Calculated properties

Formula, Space group, System, Method, Remark, Result
hexagonal RbC8, P6/mmm, under biaxial strain of +1% in the (0001) plane, GGA-PBE, doubtful, elastic strain energy 5.241 meV/atom
hexagonal NbV2N3, P-6, -, DFT-LDA, -, volume 9.6 Å³/atom
ZrMo2N3, C2/m, -, MACE-MPA-0 (machine-learned potential), -, lowest Γ-point phonon frequency excluding acoustic modes (imaginary reported as negative) -101.9 1/cm
ordered W0.5Mo0.5S2, -, "2D sheet, both in-plane lattice constants changed by +1%", PET-OMAD-S (machine-learned potential), -, lowest Γ-point phonon frequency excluding acoustic modes (imaginary reported as negative) 143.0 1/cm
cubic AgPdRb2F6, Fm-3m, in the unit cell of K2PdAgF6, r²SCAN+SOC, -, average DOS within approximately ±0.2 eV of the Fermi level 0.395 states/eV per atom
GeSe, -, "2D sheet, uniaxial strain of +0.8% in the sheet plane, transverse to the shortest primitive vector", LAK, doubtful, CBM depth below vacuum 3.65 eV
trigonal VNbC, P3m1, under biaxial strain of +3% in the (11-20) plane, GGA-PBE, -, average DOS within approximately ±0.2 eV of the Fermi level 0.532 states/eV per atom
rhombohedral ordered Cd0.5Zn0.5Se0.5Te0.5, R3m, "-3.6% biaxial strain in (10-10), no Poisson relaxation", HSE06+D3(BJ)-ATM, -, theoretical band gap Eg 1.69 eV
monoclinic HfMgSi2O7, C2, under biaxial strain of +1.2% in the (010) plane, GGA-PBE, -, average electron effective mass 0.56 mₑ
alpha-SnO, -, -, DFT-LDA, -, lowest Γ-point phonon frequency excluding acoustic modes (imaginary reported as negative) 116.3 1/cm
tetragonal CoWHfSi2, I-4m2, under biaxial strain of +3% in the (001) plane, GGA-PBEsol, -, net magnetic moment μ 0.12 μB per atom
orthorhombic TiSiO4, Pmma, -, GGA-PBE, -, unit-cell edge length a 5.480 Å; cell length b 5.676 Å; c lattice constant 8.019 Å; crystallographic density Dx 1.863 g cm⁻³; average distance from each atom to its closest neighbor 1.687 Å